{"compound": "ScCo2", "space_group": "Fd-3m", "system": "neutral Sc vacancy, 24-atom cell", "method": "PBE", "mean density of states in a window of roughly ±0.4 eV centred on EF [states/eV per atom]": 1.171, "spin polarization P close to the Fermi level [%]": -55.73, "largest single-site spin moment (m_max) [Bohr magnetons]": 1.496}
{"compound": "LaNi₂Ge₂", "space_group": "No. 139", "system": "Va(Ni)[0], periodic cell with 25 atoms", "method": "PBEsol", "remark": "doubtful: the average over energy may be far from the value at the Fermi level itself, and can even change the other way", "mean density of states in a window of roughly ±0.4 eV centred on EF [states/eV per atom]": 0.750}
{"compound": "Si₂CGe", "space_group": "No. 186", "system": "Ga(Si) (3-fold site), dopant: Ga, 25%", "method": "GFN1-xTB (tight binding)", "mean density of states in a window of roughly ±0.4 eV centred on EF [states/eV per atom]": 0.214}
{"compound": "Zr2CN", "space_group": "R-3m", "system": "neutral N vacancy, 28-atom cell", "method": "r2SCAN", "mean density of states in a window of roughly ±0.4 eV centred on EF [states/eV per atom]": 0.230}
{"compound": "HfFeGe", "space_group": "No. 157", "system": "Va(Ge)[0] (next to 3 Fe and 6 Hf), periodic cell with 27 atoms", "method": "PBEsol", "remark": "doubtful", "mean density of states in a window of roughly ±0.4 eV centred on EF [states/eV per atom]": 0.772, "spin polarization P close to the Fermi level [%]": -9.06, "net spin magnetic moment per cell [Bohr magnetons]": 1.758, "largest single-site spin moment (m_max) [Bohr magnetons]": 1.029}
{"compound": "Pt", "method": "PBE", "mean density of states in a window of roughly ±0.4 eV centred on EF [states/eV per atom]": 1.427}
{"compound": "Nb₃B₂", "space_group": "No. 127", "method": "r2SCAN+rVV10", "mean density of states in a window of roughly ±0.4 eV centred on EF [states/eV per atom]": 0.302}
{"compound": "ordered WGe₀.₇₅Si₁.₂₅", "space_group": "No. 8", "system": "Hᵢ[0], periodic cell with 36 atoms", "method": "r2SCAN", "mean density of states in a window of roughly ±0.4 eV centred on EF [states/eV per atom]": 0.145}
{"compound": "Ta3Nb2N5", "space_group": "Amm2", "method": "LDA", "mean density of states in a window of roughly ±0.4 eV centred on EF [states/eV per atom]": 0.115}
{"compound": "Ti₂TaVSi₄", "space_group": "No. 25", "system": "Nb(V), site fraction 1/4", "method": "PBEsol", "mean density of states in a window of roughly ±0.4 eV centred on EF [states/eV per atom]": 0.566}
{"compound": "Ag₅In₃", "space_group": "No. 164", "system": "Pt(Ag) (site 2 of 3), site fraction 1/20", "method": "PBE", "mean density of states in a window of roughly ±0.4 eV centred on EF [states/eV per atom]": 0.329}
{"compound": "PbSnSe₂Te", "space_group": "No. 160", "method": "rVV10", "mean density of states in a window of roughly ±0.4 eV centred on EF [states/eV per atom]": 0.491}
{"compound": "Bi₃Se₄", "space_group": "No. 166", "method": "revTPSS", "remark": "doubtful", "mean density of states in a window of roughly ±0.4 eV centred on EF [states/eV per atom]": 0.340}
{"compound": "AgNiAu₂Sn₂", "space_group": "No. 63", "method": "PBE", "mean density of states in a window of roughly ±0.4 eV centred on EF [states/eV per atom]": 0.518}
{"compound": "LaAu", "space_group": "No. 63", "system": "(001) biaxial strain, ε∥ = -0.5%", "method": "PBEsol", "mean density of states in a window of roughly ±0.4 eV centred on EF [states/eV per atom]": 0.822}
{"compound": "Sn₂Ge₃Si₇", "space_group": "No. 156", "method": "r2SCAN", "mean density of states in a window of roughly ±0.4 eV centred on EF [states/eV per atom]": 0.080}
{"compound": "NbReSi", "space_group": "P31m", "system": "Al substituting for Si (6-fold site), 1 in 9", "method": "r2SCAN", "mean density of states in a window of roughly ±0.4 eV centred on EF [states/eV per atom]": 0.499}
{"compound": "Ga₃AsSb₂", "space_group": "No. 156", "system": "Sn(Sb) (site 1 of 2), biaxially strained by +3% in the (0001) plane ({111} in cubic notation), substituted fraction 1/8", "method": "LDA", "mean density of states in a window of roughly ±0.4 eV centred on EF [states/eV per atom]": 0.148}
{"compound": "Sn₄Si₄C₅Ge₃", "space_group": "No. 6", "method": "rev-vdW-DF2", "mean density of states in a window of roughly ±0.4 eV centred on EF [states/eV per atom]": 0.137}
{"compound": "NiTeSe", "space_group": "No. 156", "system": "Cl(Te), site fraction 1/9", "method": "PBEsol", "mean density of states in a window of roughly ±0.4 eV centred on EF [states/eV per atom]": 0.501}
{"compound": "IrO₂", "space_group": "No. 136", "system": "Va(Ir)[0], periodic cell with 24 atoms", "method": "PBEsol", "mean density of states in a window of roughly ±0.4 eV centred on EF [states/eV per atom]": 0.533}
{"compound": "Au₃Cu₃Sn₂", "space_group": "No. 38", "system": "Ag(Au) (site 2 of 2), dopant: Ag, 16.7%", "method": "PBEsol", "mean density of states in a window of roughly ±0.4 eV centred on EF [states/eV per atom]": 0.280}
{"compound": "ordered Ta₀.₂₅Nb₀.₇₅Se₂", "space_group": "No. 10", "system": "Va(Se)[0] (site 4 of 4), periodic cell with 24 atoms", "method": "r2SCAN+D3(BJ)", "mean density of states in a window of roughly ±0.4 eV centred on EF [states/eV per atom]": 0.565}
{"compound": "TaWMoN₃", "space_group": "No. 156", "system": "Va(N)[0] (next to 3 Ta and 3 W), periodic cell with 24 atoms", "method": "PBEsol", "mean density of states in a window of roughly ±0.4 eV centred on EF [states/eV per atom]": 0.438}
{"compound": "Nb₂CAs MAX phase", "space_group": "No. 194", "system": "As(C)[0], periodic cell with 32 atoms", "method": "vdW-DF-C09", "mean density of states in a window of roughly ±0.4 eV centred on EF [states/eV per atom]": 0.367}
{"compound": "ScAl", "space_group": "No. 166", "method": "PBEsol", "mean density of states in a window of roughly ±0.4 eV centred on EF [states/eV per atom]": 0.487, "direction-averaged ωp [eV]": 3.487, "ωp (basal plane) [eV]": 3.485, "bare c-axis plasma frequency ωp,c [eV]": 3.490, "direction-averaged ρλ [10⁻¹⁶ Ω m²]": 20.01, "ρ0λ within the basal plane [10⁻¹⁶ Ω m²]": 20.02}
{"compound": "TiZrCN", "space_group": "No. 160", "method": "PBEsol", "mean density of states in a window of roughly ±0.4 eV centred on EF [states/eV per atom]": 0.326}
{"compound": "GeSi₃C₃Sn", "space_group": "No. 156", "system": "Ga(Ge), site fraction 1/4", "method": "LDA", "remark": "doubtful", "mean density of states in a window of roughly ±0.4 eV centred on EF [states/eV per atom]": 0.138}
{"compound": "Pt2CuAl2", "space_group": "P3m1", "system": "Li substituting for Pt (next to 5 Al, 3 Cu and 3 Pt), 1 in 12", "method": "LDA", "mean density of states in a window of roughly ±0.4 eV centred on EF [states/eV per atom]": 0.394}
{"compound": "La6In2CO", "space_group": "P4/mmm", "system": "Ba substituting for La (next to 2 C), 16.7% Ba", "method": "PBEsol", "mean density of states in a window of roughly ±0.4 eV centred on EF [states/eV per atom]": 0.690}
{"compound": "TaWS₄", "space_group": "No. 187", "system": "Nb(Ta), site fraction 1/4", "method": "PBE", "mean density of states in a window of roughly ±0.4 eV centred on EF [states/eV per atom]": 0.334}
{"compound": "Mo₂AlC MAX phase", "space_group": "No. 194", "system": "Nᵢ[0], periodic cell with 32 atoms", "method": "PBE", "mean density of states in a window of roughly ±0.4 eV centred on EF [states/eV per atom]": 0.546}